DFT results

With ωB97M-V//PBE0-D3(BJ) in PySCF, we obtain for the gas-phase reaction WF3Cl3 → WF3Cl2 + Cl a bond dissociation energy at 298 K (as an enthalpy) of 241.5 kJ/mol.

With r2SCAN+rVV10//rev-vdW-DF2, we obtain for CN/IrSi(011), Si-terminated (axes b < a < c) (1.57 nm² cell) (remark: not checked against measurements) a mean formation energy per adsorbate at 0.6 per nm², referenced to CH4(g), NH3(g) and H2(g) of 2.66 eV, a mean formation energy per adsorbate at 2.5 per nm², referenced to CH4(g), NH3(g) and H2(g) of 2.66 eV, a mean formation energy per adsorbate at 5.1 per nm², referenced to CH4(g), NH3(g) and H2(g) of 2.74 eV and a mean formation energy per adsorbate at 10.2 per nm², referenced to CH4(g), NH3(g) and H2(g) of 3.00 eV.

Calculations on interstitial Fe in 4H-SiC (P63mc) (net spin 3 μB at charge +1 and 2 μB at charge 0, in a metastable form at charge +1) with r2SCAN (remark: this method missed its lab check) yield a (+1/0) CTL above the VBM of 1.05 eV and a (+1/0) CTL below the CBM of 1.55 eV.

Calculations on the reaction N-H* + MoCl5 → N-MoCl4* + HCl at a full inhibitor layer of acetylacetone (enol) (bound by Hacac + NH2* → C5H7O2* + NH3; 3.4 per nm²), less one molecule per cell, on a-Si3N4 slab terminated by NH2 (4.3 nm⁻²) and NH (4.3 nm⁻²) (1.16 nm² cell) with rev-vdW-DF2//r2SCAN+rVV10 (remark: not checked against measurements; from a constrained structure, not a true saddle; its edge-sharing tetrahedra may be unusually reactive; one patch of a glass that a learned potential made; the slab has a lower form; the true top may be higher) yield a ΔETS (vs. separated reactants) of 0.40 eV, a barrier height measured from the adsorbed state of 1.77 eV and a ΔE‡ shift of the TS level by the inhibitor (inhibited − uninhibited, best site on each) of 1.23 eV.

With RPBE, we obtain for the Σ5 (310)[001] symmetric tilt coincidence-site-lattice boundary in CsCl-type RhAl with Mo occupying the Al site (one solute atom per 0.84 nm²) (remark: not checked against measurements) a Rice-Wang ΔW_sep per solute, no solute migration to a better surface site after cleavage (< 0 embrittling) of 0.60 eV.

With RPBE, we obtain for O at the Ir/TaN coincidence phase boundary, (111) plane of Ir against the Ta-terminated (0001) plane of WC-type TaN (one solute atom per 1.02 nm², matched at 16:13 surface cells, rotated by 13.9°, TaN strained by 2.7% and 2.7%) (remark: the same calculation in r2SCAN missed its lab check; an idealized interface, with no sites tried inside the TaN; the conductor would break within itself first) a solute-induced change in the work of separation per solute atom in the Rice-Wang model, solute on the Ir side after fracture (negative = embrittling) of 0.55 eV.

Calculations on Co substituting for Si at the coincidence interface of B20 CoSi(001) with Ru(0001) (most stable site, one antisite atom per 0.96 nm², matched at 5:15 surface cells, rotated by 11.6°, Ru strained by 2.5% and -1.4%) with r2SCAN (remark: an idealized interface, with no sites tried inside the Ru; the host has moments that may be an artifact; the interface was relaxed in a higher electronic state) yield a nearest-neighbour Co-Co distance of the antisite atom of 2.26 angstrom, a nearest-neighbour Co-Si distance of the antisite atom of 2.36 angstrom, a nearest-neighbour Co-Ru distance of the antisite atom of 2.77 angstrom, a Co antisite Bader charge of 0.11 e, a Co antisite Hirshfeld magnetic moment of 1.69 μB and a volume of the Voronoi cell centered on the antisite Co atom of 11.6 Å3.

With transition-state theory on rev-vdW-DF2//r2SCAN+rVV10, we obtain for tricarbonyl(2,3-dimethylbutadiene)ruthenium adsorbed on a full inhibitor layer of bis(dimethylamino)dimethylsilane (bound by SiMe2(NMe2)2 → SiC6H17N2* + ½ H2; 1.9 per nm²), less one molecule per cell, on clean ruthenium (0001) surface (1.57 nm² cell) (remark: not checked against measurements; with estimated vibrations) an Arrhenius activation energy of molecular desorption at 250 °C of 3.12 eV, a log10(k_des/s⁻¹) for molecular desorption at 150 °C of -17.4, a log10(k_des/s⁻¹) for molecular desorption at 250 °C of -10.3 and a log10(k_des/s⁻¹) for molecular desorption at 350 °C of -5.5.

With r2SCAN-D4//PBE0-D3(BJ), we obtain for the gas-phase reaction MoOBr4 → MoOBr3 + Br (remark: not checked against measurements) a molar reaction enthalpy at 298 K of 159.5 kJ/mol.

With r2SCAN+rVV10//rev-vdW-DF2, we obtain for CH3O adsorbed on Mo(110) (remark: the same calculation in rev-vdW-DF2 missed its lab check) a ΔEf (vs. CH4(g), H2O(g), H2(g)) of -0.57 eV.

Calculations on an O atom (bonded to 1 Ga and 2 Zn at 1.83 to 1.93 Å) in a-InGaZnO (In:Ga:Zn = 2:1:1) (defect-free, quenched sample 3) with HSE06 on r2SCAN geometries (remark: such values missed their lab check; a learned potential made the glass) yield a ¹⁷O quadrupole coupling constant (C_Q) of 5.10 MHz.

With DD-r2SCAN, we obtain for interstitial H next to interstitial H in Cu2O (Pn-3m) (in its lowest form at each charge) (remark: not checked against measurements) an Ω_rel at q = 0 of 9.3 Å3, a minimum dE_f/dε over defect orientations for biaxial tensile strain in the (001) plane, charge state 0 of -42 meV/%, a max. slope of formation energy vs. (001) biaxial tensile strain across orientational variants of the defect, charge 0 of 19 meV/%, a strain derivative of the defect formation energy for uniaxial stress along [110] (tensile strain positive), charge state 0, minimum over defect orientations of -56 meV/% and a highest slope of formation energy vs. tensile strain among defect orientations, uniaxial stress along [110], charge 0 of 33 meV/%.

Calculations on gaseous HfI(NMe2)2 (name: bis(dimethylamido)iodohafnium) with r2SCAN-D4//ωB97X-D3(BJ) (remark: not checked against measurements) yield a vertical IE of 6.14 eV, an adiabatic ionisation energy of 5.94 eV and an adiabatic electron affinity (EA_a) of 0.37 eV.

Calculations on Ti on Al's site in Al3Ti (I4/mmm) (the 4d Al site, D022 structure) with PBEsol + defect scattering theory (remark: not checked against measurements) yield an orientationally averaged specific residual resistivity (dilute limit) of 29.7 μΩ cm per at.%.

Calculations on the 30° Shockley partial dislocation in ZnSe (#216) (Burgers vector 1/6⟨112⟩, line along ⟨110⟩, glide plane (111), lowest core structure found, dipole array with cores 19 Å apart) with r2SCAN (remark: not checked against measurements) yield a minimum bond angle at the Zn core of 94 °, a widest bond angle at the zinc core of 125 °, a lowest Voronoi volume change per atom with respect to the bulk, Zn core of -2.3 % and a most positive relative deviation of an atom's Voronoi cell volume from its bulk value at the Zn core of 14.5 %.

With BEEF-vdW on rescaled rev-vdW-DF2 geometries, we obtain for Ru replacing one Si atom at a depth of 3.1 Å in Ni-terminated δ-Ni2Si(100) (axes b < a < c) (remark: the same calculation in rev-vdW-DF2 missed its lab check on pure metals; the clean slab may be magnetic; a whole plane shifted sideways, so it may depend on the slab's size) an E_f(Ru_Si) with respect to solid Ru and Si of 2.90 eV.

With r2SCAN-D4//ωB97X-D3(BJ), we obtain for the reaction AlF3(C2H4)(g) → AlF2(C2H4)(g) + F(g) (remark: not checked against measurements) a bond strength (BDE, 0 K) of 6.05 eV.

Calculations on the etch step *Nb + *Cl → NbCl(g) (the Nb is an adatom, and takes Cl from the terrace) on Nb(110) with 0.8 Cl per nm² on its terrace (1.23 nm² cell) with rev-vdW-DF2//r2SCAN+rVV10 (remark: not checked against measurements; its electronic state is in doubt; the saddle may be that of another motion) yield an activation barrier of 0.41 eV and a reverse barrier from an intermediate of 0.27 eV.

With HSE06, we obtain for amorphous SnO2 (remark: a learned potential made the glass; not checked against measurements) a mean me* of 0.244 m_0.

With B3LYP-D4/C-PCM, we obtain for the oxidative attack of Cl2 on the In–As bond of the In(OH)2(H2O)–AsH2 cluster model of InAs in water (3 further explicit waters, etchant at 1 mol/L, multistep oxidation) (remark: this method missed its lab check; the metal has fewer neighbors than in many solids, so may react far more easily than its film; the metal may hold too few waters; ωB97M-V's barriers on metals are below measured ones) a ΔG at 25 °C from the lower to the upper of the two points defining the ωB97M-V barrier of 9.3 kJ/mol.

With BEEF-vdW on rescaled rev-vdW-DF2 geometries, we obtain for Ni in place of one Si atom 0.3 Å below the Ni/Si-terminated NiSi(111) surface (axes b < a < c, Ni relaxes off the site) (remark: the same calculation in rev-vdW-DF2 missed its lab check on pure metals) a substitutional incorporation energy of Ni from its ferromagnetic elemental solid, with the displaced Si placed in solid Si of 0.74 eV and an energy of segregation from the corresponding site 4.9 Å deep to this site (negative if favorable) of -0.53 eV.

With PBE0-D3(BJ)//ωB97X-D3(BJ), we obtain for the gas-phase dissociative ionization e⁻ + TeHMe → TeH + CH3⁺ + 2 e⁻ (remark: not checked against measurements) a thermodynamic threshold (T = 0 K) of 12.19 eV.

With r2SCAN, we obtain for β-Ga2O3 (C2/m) with F on 1.67% of the O sites (9.5×10²⁰ cm⁻³) (periodic array of neutral dopants, site beside 3 Ga (1 of them tetrahedral), at the undoped r2SCAN lattice, site symmetry m, no spin-orbit coupling) (remark: the same calculation in HSE06 missed its lab check; another form is close in energy, and other methods may prefer it) a theoretical carrier-induced bandgap shift at matched electron density (undoped host, uniform neutralising background) of -0.012 eV, an increase in the absorption threshold energy on adding the same number of electrons to the undoped host in jellium of 1.039 eV, an optical effective mass of the undoped host with the same number of electrons added in a jellium background of 0.425 m_0 and a bare plasma frequency ωp of the dopant-free host with equally many electrons in jellium of 1.76 eV.

Calculations on the gas-phase reaction SiMe3(NMe2) + HF → SiMe2F(NMe2) + CH4 with r2SCAN-D4//PBE0-D3(BJ) (remark: not checked against measurements; the barrier from the reactants' complex may be much higher) yield a ΔH‡ (298 K), one step, relative to separated reactants of 105.8 kJ/mol.

Calculations on Ru substituting for Al at the (211) twin boundary in θ-CuAl2 (most stable site, one solute atom per 0.74 nm²) with r2SCAN yield a shortest Ru–Al interatomic distance involving the solute of 2.48 angstrom, a shortest Ru–Cu interatomic distance involving the solute of 2.73 angstrom, a Bader charge of the Ru solute of -2.52 e and a V_Vor(Ru solute) of 14.9 Å3.

Calculations on a Ti atom (bonded to 4 O, and to Ru of the surface) of intact adsorbed Ti(OMe)4 on bare RuAl(110) (coverage 1.00 per nm²) with PBEsol ΔSCF on r2SCAN+rVV10 geometries (remark: not checked against measurements; less sure for a transition metal in a compound) yield a core-level Ti 2p3/2 binding-energy shift (relative to Ti bonded to 4 O in gaseous Ti(OMe)4, after adding the adsorbate-free surface's work function) of -2.44 eV.

Calculations on polar orthorhombic ZrO2 (space group 29) with cation-site In at 6.25% and compensating O vacancies on 1.56% of the O sublattice ((111) film at +2% biaxial strain, one quasi-random Zr30In2O63 cell, single domain, axis 1 the long one and 3 along the polarization as counted from fluorite) with LDA (remark: not checked against measurements) yield a stiffness coefficient C11 of 326 GPa, a stiffness coefficient C22 of 368 GPa, a stiffness coefficient C33 of 367 GPa, a stiffness coefficient C23 of 123 GPa, a stiffness coefficient C13 of 103 GPa and a stiffness coefficient C12 of 128 GPa.

With HSE06, we obtain for a defect pair of O-site F and a vacancy on the O sublattice in baddeleyite-type HfO2 (on the O site with 4 Hf neighbours at a mean 2.20 Å and the O site with 3 Hf neighbours at a mean 2.08 Å, net spin 0 μB at charge +1 and 1 μB at charge 0) a (+1/0) CTL above the VBM of 5.01 eV and a (+1/0) CTL below the CBM of 0.71 eV.

With HSE06 (relaxed in HSE06), we obtain for an O vacancy in amorphous InGaZnO4 (mean over samples) (remark: a learned potential made the glass; not checked against measurements) a long-range Em from the lowest-energy site in the +2 charge state of 1.42 eV.

With ωB97M-V//r2SCAN+rVV10, we obtain for the reaction [CHO2]* + Ru(tmm)(CO)3 → [CHO2]Ru(tmm)(CO)2* + CO (Ru(tmm)(CO)3 = tricarbonyl(trimethylenemethane)ruthenium) at a full inhibitor layer of HCOOH (bound by HCOOH + OH* → CHO2* + H2O; 4.1 per nm²) on amorphous SiO2 with 4.1×10¹⁴ OH/cm² (1.45 nm² cell) (remark: not checked against measurements; an unconfirmed saddle; one patch of a glass that a learned potential made; the slab has a lower form) a ΔETS (vs. separated reactants) of 1.25 eV and a barrier height measured from the adsorbed state of 1.82 eV.

With rev-vdW-DF2, we obtain for Ag in place of one Si atom in the top plane of the Ru/Si-terminated CsCl-type RuSi(110) surface a h_Ag above the clean-surface top atomic plane of 0.65 angstrom, an Ag displacement from the ideal lattice site of 0.65 angstrom, a nearest Ag–Ru separation of 2.78 angstrom, a nearest Ag–Si separation of 2.83 angstrom, a net Bader charge of Ag of -0.05 e and a maximal displacement magnitude among host atoms of 0.18 angstrom.

Calculations on the gas-phase negative-ion formation process InF + e⁻ → F⁻ + In with B2GP-PLYP-D3(BJ)//ωB97X-D3(BJ) (remark: not checked against measurements) yield a thermodynamic threshold (T = 0 K) of 2.00 eV.